{"compound": "NbPt6Ga", "space_group": "Fm-3m", "method": "DFT-r2SCAN", "shear modulus [GPa]": 97, "Young's modulus [GPa]": 259}
{"compound": "LiPrTe", "space_group": "P4/nmm", "method": "Meep, on r2SCAN", "contrast of the mask's dense lines [%]": 94.6, "mask's difference in best focus between two pitches [nm]": 7.5}
{"compound": "MgSc₂O", "space_group": "P6₃/mmc", "method": "DFT-r2SCAN", "phonon-limited resistivity at 300 K along the best direction in r2SCAN [μΩ cm]": 19.57, "ratio of the highest to the lowest resistivity by direction in r2SCAN": 5.82, "phonon-limited resistivity at 77 K by Ziman's formula in r2SCAN [μΩ cm]": 2.61, "rise of the phonon-limited resistivity with temperature at 300 K in r2SCAN [% per K]": 0.399, "Drude lifetime of the electrons at 300 K in r2SCAN [fs]": 14.3, "plasma energy in r2SCAN [eV]": 3.55}
{"compound": "Nb₂LiO₅", "space_group": "Cmcm", "method": "a search for other structures (HSE06, from learned potentials' guesses)", "height above the crystal of the lowest other structure that a search finds [meV per atom]": 7}